Calculated properties

1. C<sub>6</sub>H<sub>6</sub>IP (P2<sub>1</sub>/m), ε_[010] = -1.6%, uniaxial: rVV10 CBM effective mass 1.17 m₀
2. chalcopyrite LiInS<sub>2</sub>: r²SCAN CBM effective mass 0.33 m₀
3. Mg5CdS2Se4 (P1): r²SCAN CBM effective mass 0.23 m₀
4. Sc<sub>2</sub>BiSbS<sub>6</sub> (Cm), same cell size and shape as Sc<sub>2</sub>BiSbSe<sub>6</sub>: r2SCAN+D3(BJ) CBM effective mass 0.65 m₀
5. cubic KZnF<sub>3</sub>, biaxially strained by -1.2% in the (110) plane: GGA-PBEsol CBM effective mass 0.44 m₀
6. ZrSiC2 (P3m1): r²SCAN CBM effective mass 0.33 m₀
7. ordered Sn<sub>0.5</sub>Ge<sub>0.5</sub>S<sub>2</sub> (P-42c), same cell size and shape as SnGeSe<sub>4</sub>: LDA CBM effective mass 0.27 m₀
8. Al<sub>6</sub>N<sub>5</sub>As (R3), (0001) plane strained biaxially by +1%, remaining dimensions unchanged: GGA-PBEsol CBM effective mass 0.23 m₀
9. Gd2CN2O2 (P-3m1): r²SCAN (remark: doubtful) CBM effective mass 3.39 m₀
10. ZrTiGe<sub>2</sub>O<sub>8</sub> (I-4), biaxially strained by -1.2% in the (001) plane: optB86b-vdW (remark: doubtful) CBM effective mass 6.46 m₀
11. CaC<sub>4</sub>O<sub>4</sub> (I4<sub>1</sub>/amd), ε_[100] = -0.8%, uniaxial: TM CBM effective mass 2.13 m₀
12. YTaN<sub>2</sub>O (P4mm): LAK CBM effective mass 0.35 m₀
13. Cd3HgTe4 (Fmm2): GGA-PBEsol (remark: doubtful: it relaxed to a cell whose proportions differ from the given one's by over 8%) CBM effective mass 0.02 m₀
14. CO<sub>2</sub> (Cmce), P = 0.5 GPa: LDA CBM effective mass 1.28 m₀
15. B2 CaO: HSE CBM effective mass 0.59 m₀; vs expt.: CaO (phase not stated): electron mass = 0.68 m_e (700 to 800 K, polaron, Hall mobility)
16. CH7P7O4 (Pc), +2% biaxial strain in the (100) plane: r2SCAN+D3(BJ)-ATM CBM effective mass 2.43 m₀